First-principles data

ZrV2O6 (Cm) was studied in DFT-r2SCAN, where its theoretical bandgap energy equals 0.09 eV.

chalcopyrite AgGaTe2 was studied in DD-RSH-CAM with spin-orbit coupling, where its theoretical bandgap energy equals 1.25 eV. Measurements on AgGaTe2 (I-42d) find a band gap of 1.32 eV (chalcopyrite, 298 K, direct).

Within DFT-HSE06, Ca2InPN4 (Pmn21) is found to have a theoretical bandgap energy of 2.12 eV.

Within r²SCAN+U, Rb2Tl2V2O7 (P-3m1) is found to have a theoretical bandgap energy of 2.75 eV.

ZrSi2O6 (C2/c) was studied in DFT-HSE06, where its theoretical bandgap energy equals 5.96 eV.

AgHgSeF (Pmma) was studied in DFT-r2SCAN, where its theoretical bandgap energy equals 0.41 eV.

Within DFT-HSE06, ZrOTe (P4/nmm) is found to have a theoretical bandgap energy of 1.36 eV.

Within DFT-HSE06, Ag2CdSnTe4 (I-42m) is found to have a theoretical bandgap energy of 0.57 eV.

Within G0W0 with spin-orbit coupling, KLaTe2 (R-3m) is found to have a theoretical bandgap energy of 2.48 eV.

Th6MnHg2 (P-62m) was studied in DFT-r2SCAN, where its theoretical bandgap energy equals 0.00 eV.

Within r²SCAN+U, Ba3MnSb2O9 (C2/c) is found to have a theoretical bandgap energy of 2.23 eV.

Ca2Hf7O16 (R-3) was studied in DD-r²SCANH with spin-orbit coupling, where its theoretical bandgap energy equals 6.96 eV.